First-principles data

Calculations on the (Cu_Zn + Al_Zn) complex in wurtzite ZnO (P6_3mc, no. 186) (charge 0, C1 symmetry, local vibrational mode: the 7th highest of 7, in a phonon gap) with r2SCAN (remark: the structure may be metastable in r2SCAN) yield a polar angle θ of the displacement relative to c (defect Al) of 4 deg. Calculations on Al on Ge's site next to F on O's site in alpha-quartz GeO2 (P3121) (charge +1, spin 1/2, about C1 symmetry, nucleus: Ge with 4 O at 1.72 to 1.84 Å, 1.84 Å from the atom with the most spin) with HSE06 (remark: HSE06, which gave the structure, may spread the hole too far; the isotropic part lacks core polarization) yield a ⁷³Ge principal hyperfine coupling constant of smallest magnitude of 11.1 MHz, a ⁷³Ge principal hyperfine coupling constant of intermediate magnitude of 11.5 MHz and a principal component of A(⁷³Ge) with the largest absolute value of 12.4 MHz. With r2SCAN+rVV10, we obtain for the reaction Si-O + H2S → Si-SH + H-O of one molecule with one Si-O bond in organosilicate glass (SiCOH) with CH3/Si = 1 (Si22C22O33H66 model) (at one 1.65 Å bond picked for a low product, with the attacked Si bonded to 3 O and 1 C, and the leaving O to 2 Si at an angle of 128° to the bond, with the molecule beside it, before it reacts) (remark: the glass is a bond-switching model) an attacked-Si Bader charge of 3.14 e, a QTAIM charge of the leaving O atom of -1.64 e, a Bader charge of the sulfur from the molecule of 0.06 e and a net atomic charge of the transferred H from Bader analysis of -0.03 e. With r2SCAN on HSE06 geometries, we obtain for the (Li_i + Ga_Si) complex in alpha-quartz SiO2 (P3_221, no. 154) (charge +1, spin 1/2, about C1 symmetry, nucleus: Ga with 4 O at 1.74 to 1.93 Å and 1 Li at 2.63 Å, part of the defect, 1.93 Å from the atom with the most spin) (remark: HSE06, which gave the structure, may spread the hole too far) a ⁶⁹Ga quadrupole coupling constant of -40.7 MHz and a Voronoi atomic spin population ρ of -0.007 electrons. Calculations on a W_Al center in 2H-AlN (charge +1, spin 1, about C3v symmetry, nucleus: Al with 4 N at 1.89 to 1.91 Å, 3.26 Å from the atom with the most spin, mean of 3 alike) with r2SCAN on HSE06 geometries yield a Voronoi atomic spin population ρ of 0.012 electrons. Calculations on Hf on Ga's site next to a vacancy of Ga in beta-Ga2O3 (C2/m) (on the Ga site with 4 O neighbours at a mean 1.84 Å and the Ga site with 4 O neighbours at a mean 1.84 Å, net spin 1 μB at charge -1 and 0 μB at charge -2, in a metastable form at charge -2) with HISS (remark: it has rearranged away from the named sites; one charge is never the lowest (negative U); the host also self-traps holes; such barriers missed their lab check, and real ones can be far lower) yield a Marcus barrier for valence-band hole capture by the -2 charge state of 0.37 eV. Calculations on the vapor-phase conversion of Zr(CH3)2Cl2 and Al(CH3)3 into Zr(CH3)3Cl and Al(CH3)2Cl by exchange of ligands with PW6B95-D3(BJ)//ωB97X-D3(BJ) (remark: not checked against measurements) yield an enthalpy change from reactants to products at 298 K of 36.8 kJ/mol. Calculations on an In atom (neighbours O at 2.13, 2.14, 2.18, 2.23 and 2.24 Å; H at 1.95 Å; nearest metal Zn at 3.29 Å; 1.95 Å from the defect) at an O vacancy holding one H (charge -1; as H on metal; the missing O was bonded to 4 In; nearest metals In at 2.0 Å, In at 2.2 Å, In at 2.3 Å, In at 2.6 Å and Zn at 3.5 Å) in non-crystalline In-Zn oxide of metal composition In:Zn = 2:1 with r2SCAN (remark: such values missed their lab check, which had only other elements; a learned potential made the glass; it may ionize in a larger cell; metals trap two of the electrons, and in HSE06 such forms are almost never as stable as charge +1) yield a nuclear quadrupole interaction constant C_Q(¹¹⁵In) of -175 MHz and an EFG asymmetry parameter η of 0.72. Calculations on a Sb_Mg center in periclase (MgO) (defects of charge -1 at 1 × 10²⁰ cm⁻³, no scattering by free electrons or holes) with HSE06 (partly with r2SCAN force constants) + T-matrix and Boltzmann transport (remark: the same calculation in r2SCAN missed its lab check on dopants that give free carriers; the defect's scattering is probably a little low; may not be converged in the phonon mesh) yield a κ_lat(200 K) of 25.9 W m⁻¹ K⁻¹, a κ_lat(400 K) of 20.0 W m⁻¹ K⁻¹ and a κ_lat(600 K) of 15.0 W m⁻¹ K⁻¹. With rev-vdW-DF2 on r2SCAN+rVV10 geometries, we obtain for the reaction Hf-O + H2S → Hf-SH + H-O of one molecule with one Hf-O bond in amorphous HfSiO4 (at the bond with the lowest transition state found) (remark: barely checked against measurements; a learned potential made the glass; probably about 0.2 eV too low, to judge by coupled cluster on molecules; the search is unsure in glasses with a metal; the attacked bond doesn't fully break; a higher saddle may lie on the way) an E_a (from the molecule's lowest state next to the bond) of 0.72 eV. Calculations on Y at the Σ3 (111)[1-10] symmetric tilt grain boundary in bcc Mo (most stable site, one solute atom per 0.69 nm²) with r2SCAN yield a distance between the yttrium solute and its closest molybdenum neighbor of 2.76 Å, an atoms-in-molecules (AIM) charge of the Y solute atom of 1.37 e and a V_Voronoi of the Y solute of 19.3 Å³. Calculations on the reactant complex of the gas-phase ligand exchange Cu(P(CH3)3)Cp + Al(CH3)3 → Cu(P(CH3)3)(CH3) + Al(CH3)2Cp (2S+1 = 1) with PW6B95-D3(BJ)//ωB97X-D3(BJ) (remark: not checked against measurements) yield a relative enthalpy ΔH at 298 K (isolated reactants taken as zero) of -49.2 kJ/mol. Calculations on an O vacancy with added 2 F near the interface of Al2O3 on In0.5Ga0.5As(110) (0.3 Å into the amorphous Al2O3 from interface 1, the upper (110) face of In0.5Ga0.5As against Al2O3) with HSE06 (remark: one site in one model; includes a wider rearrangement of the stack; not checked against measurements) yield a binding energy of 2 F relative to free atoms (positive = bound), in charge state 0 before and after of 9.24 eV, an E_bind (positive = bound) referenced to 2 F atoms in vacuum, E_F = E_V of In0.5Ga0.5As of 9.24 eV, an energy released on binding 2 free F atoms, E_F at mid-gap of In0.5Ga0.5As of 9.24 eV and a binding energy relative to 2 free F atoms (positive if bound), Fermi level at the CBM of In0.5Ga0.5As of 9.24 eV. With HISS + transition-state theory with a kT/h prefactor, we obtain for a Ge•(Si₂Ge) dangling bond near the relaxed Si0.5Ge0.5(001)/SiO2 boundary (0.5 Å into the Si0.5Ge0.5 from interface 2, total charge +1, reaction: Ge-H + H in a bond of the channel → bare Ge + H2) (remark: one path at one site in one model; the reactants have a lower arrangement; the same calculation in HSE06 missed its lab check) a lg(k_f/s⁻¹), ZPE-corrected, at 125 °C of -6.3 and a lg(k_f/s⁻¹), ZPE-corrected, at 400 °C of 1.8. With r2SCAN, we obtain for InSb (F-43m) at a substitutional Be doping level of 2.3×10²⁰ cm⁻³ (In-site dopant fraction x = 1.56%) (r2SCAN+rVV10-optimized lattice of the undoped material, ordered uncharged dopants) (remark: not checked against measurements) an average relative change in lattice parameter for an unconstrained cell of -0.241 %, a linear lattice strain per unit dopant concentration of -10.69 Å³ and a theoretical energy gap change attributable purely to doping-induced lattice strain of 0.044 eV. With PBEsol on HSE06 geometries, we obtain for Ta on Zr's site next to a vacancy of O in monoclinic ZrO2 (P21/c) (charge 0, spin 1/2, on the O site with 4 Zr at a mean 2.21 Å, about C1 symmetry, nucleus: Zr with 7 O at 2.04 to 2.27 Å, 3.58 Å from the atom with the most spin) (remark: hardly checked against measurements for such a metal; the isotropic part is numerically unsure by about 3 MHz; the isotropic part lacks core polarization) an a_iso(⁹¹Zr) of -4.30 MHz. Calculations on the band of the umbrella of SiH3 bonded to Ge (mixed with the umbrella of SiH3 bonded to Si; one mode per cell) at the reacting site after the step Si2H6(g) → SiH3* + SiH3* (at two bonded surface atoms (bare Si and bare Ge)) on otherwise H-passivated (110) surface of Si (1.3 nm² per periodic cell) with PBEsol (remark: the product may have lower forms) yield a vibrational frequency in the harmonic approximation of 796 1/cm. Calculations on a Nb_In center in zinc-blende InAs (defect charge +1, spin magnetic moment 1 μ_B) with r2SCAN yield an off-centre shift of niobium relative to the lattice site of 0.00 Å. Calculations on an Al atom (bonded to 3 O at 1.76 to 1.86 Å and 1 Al at 2.77 Å; 1.5 Å from the defect's centre; 2.0 Å into the amorphous Al2O3 from the interface) at an O vacancy (charge 0; 2.1 Å into the amorphous Al2O3 from the interface) in a stack of amorphous Al2O3 on amorphous In3GaZn2O8 with HSE06 (remark: one small model of the interface) yield an Al IAO charge (ground state) of 0.96 e. With r2SCAN+rVV10, we obtain for the reaction Sn* + 4 F* + 4 CF3COOH(g) → Sn vacancy + Sn(CF3COO)4(g) + 4 HF(g) at a top Sn atom (originally bonded to 6 F) on SnF4(001) (1.65 nm² slab cell) (remark: this method missed its lab check on which materials etch) an overall reaction energy per atom removed of 4.22 eV. Calculations on a W_Ti center in rutile TiO2 (charge 0, spin 1, about Cs symmetry, nucleus: O with 1 W at 1.94 Å and 2 Ti at 1.96 to 2.06 Å, 2.06 Å from the atom with the most spin) with HSE06 yield a smallest-magnitude principal value of the ¹⁷O hyperfine tensor of -0.21 MHz, an intermediate-magnitude principal value of the ¹⁷O hyperfine tensor of 4.33 MHz, a ¹⁷O principal hyperfine coupling constant (largest in magnitude) of 5.15 MHz and a core correction A_1c to the ¹⁷O Fermi-contact hyperfine coupling of -0.96 MHz. Calculations on W-doped α-Ga2O3 (R-3c) with 3.12% of the Ga sites substituted (1.3×10²¹ cm⁻³) (periodic array of neutral dopants, undoped r2SCAN lattice, site symmetry 3, no SOC) with r2SCAN (remark: not checked against measurements; the conduction band edge is ill-defined) yield a dopant-induced energy shift of the lowest level arising from conduction-band-edge splitting in the majority-spin channel of 0.017 eV, a share of spectral weight held by the lowest level resulting from the splitting of the majority-spin CBM of 40 %, a change in energy on doping of the second-lowest component of the split majority-spin conduction band edge of 0.088 eV and a percentage spectral weight of the second-lowest split CBM level, majority-spin channel of 58 %. Calculations on a Co_i center in tetragonal HfO2 with HSE06 (remark: a lower state may be missing; less sure for a partly filled d or f shell; a charge may not be stable; an unsure finite-size correction; the host's gap may be too narrow; this method missed its lab check) yield a (7+/6+) thermodynamic transition level above the valence band edge of 0.10 eV and a (7+/6+) thermodynamic transition level below the conduction band edge of 6.24 eV. Calculations on aqueous [Sn(C2H4NO2)(OH)4]⁻ (octahedral, singlet, ligand bound by 1 amine N and 1 carboxyl O; ligand, in any protonation state: glycinate) with ωB97M-V/SMD//B3LYP-D4 with no outer waters yield a Sn IAO atomic charge of 1.91 e, an intrinsic atomic orbital charge on the glycinate ligand of -0.49 e, a ⟨q_IAO⟩ of the OH ligands of -0.61 e and an intrinsic atomic orbital (IAO) charge of the most positive hydrogen of 0.383 e. With LAK on r2SCAN geometries, we obtain for a Ga atom (bonded to 4 O; 2.59 Å from the defect) at interstitial H (charge -1; as a hydroxyl; nearest metals Zn at 2.3 Å, Zn at 2.5 Å, Ga at 2.6 Å, Ga at 2.6 Å and Zn at 2.7 Å) in amorphous In-Ga-Zn oxide (In:Ga:Zn = 1:3:6) (remark: such values missed their lab check; a learned potential made the glass; it may ionize in a larger cell; metals trap two of the electrons, and in HSE06 such forms are almost never as stable as charge +1) a ⁷¹Ga QCC (C_Q) of -18.3 MHz. With DD-PBE0 on HSE06 geometries, we obtain for a Mo_Si center in β-SiC (3C polytype, charge +1, spin 1/2, about D2d symmetry, nucleus: Si with 4 C at 1.87 to 1.90 Å, 3.13 Å from the atom with the most spin, mean of 8 alike) (remark: the isotropic part lacks core polarization) an isotropic hyperfine constant a(²⁹Si) of -38.5 MHz and an A_dip(²⁹Si) (A∥ = A_iso + 2A_dip) of -2.79 MHz. Calculations on an In atom (bonded to 6 O; 2.88 Å from the defect) at an O vacancy holding two H (charge +2; as one H on metal and a hydroxyl; the missing O was bonded to 2 In and 2 Zn; nearest metals In at 1.9 Å, Zn at 2.1 Å, Zn at 2.2 Å, In at 2.6 Å and Zn at 3.7 Å) in amorphous In-Ga-Zn-O (In:Ga:Zn = 5:1:3) with r2SCAN (remark: such values missed their lab check, which had only other elements; a learned potential made the glass; the sign means little, as η is near 1) yield a nuclear quadrupole interaction constant C_Q(¹¹⁵In) of -165 MHz and an EFG asymmetry parameter η of 0.99. Calculations on Mg diffusion along the coincidence interface of Cu(111) with bcc Ta(110) (14:10 surface cells in registry, relative rotation 10.2°, tantalum strained by 3.1% and -2.7%) with PBEsol (remark: the same calculation in r2SCAN missed its lab check; an idealized interface) yield an activation energy for diffusion along [-101] (including any defect formation energy) of 1.72 eV, an activation energy for diffusion along [1-21] (including any defect formation energy) of 1.72 eV, an activation energy difference relative to bulk diffusion, along the easiest direction of -0.15 eV and a segregation-corrected activation energy difference, Q_gb + E_seg − Q_bulk (easiest direction) of -0.32 eV. Calculations on a WSe2 multilayer of 6 layers stacked AbA CaC AbA BcB CaC AbA (registry given bottom first, anions in caps) with HSE06 on r2SCAN+rVV10 geometries (remark: not checked against measurements) yield a valence band edge E_v at the zone centre relative to the vacuum above the top surface of -5.313 eV, a layer 1 contribution to the VBM (layers counted from the bottom) of 0.00 %, a layer 2 contribution to the VBM (layers counted from the bottom) of 2 %, a layer 3 contribution to the VBM (layers counted from the bottom) of 11 %, a layer 4 contribution to the VBM (layers counted from the bottom) of 31 % and a layer 5 contribution to the VBM (layers counted from the bottom) of 41 %. Calculations on a Zn atom (bonded to 4 O; 3.98 Å from the defect) at an O vacancy (charge +2; the missing O was bonded to 3 Ga; nearest metals Ga at 1.9 Å, Ga at 1.9 Å, Ga at 2.1 Å, Ga at 3.2 Å and Zn at 3.5 Å) in non-crystalline Ga-Zn oxide of metal composition Ga:Zn = 2:1 with HSE06 on r2SCAN geometries (remark: such values missed their lab check; a learned potential made the glass; includes a lasting rearrangement of the glass) yield a ⁶⁷Zn quadrupolar coupling constant C_Q of -12.7 MHz. With HSE06 on r2SCAN geometries, we obtain for SiGe:Cd (F-43m, [Cd] = 1.5×10²¹ cm⁻³, 6.25% of the Ge sublattice) (ordered-alloy model without spin-orbit coupling, periodic arrangement of neutral dopant atoms, undoped bulk r2SCAN cell dimensions) (remark: not checked against measurements) a number of mobile holes per impurity atom of 2 and a theoretical host E_g without dopants of 1.091 eV. With LDA, we obtain for the polar Pca2₁ phase of HfO2 with 6.25 cat.% Sr and compensating vacancies on 3.12% of O sites (lattice-matched to the polar phase's (001) plane under 0% biaxial strain, own minimum-energy orientation, cation disorder from a single Hf30Sr2O62 SQS) (remark: not checked against measurements) a min(a_pc, b_pc, c_pc) of 4.981 Å, an intermediate pseudocubic lattice parameter of 5.046 Å and a longest pseudocubic lattice parameter of 5.206 Å.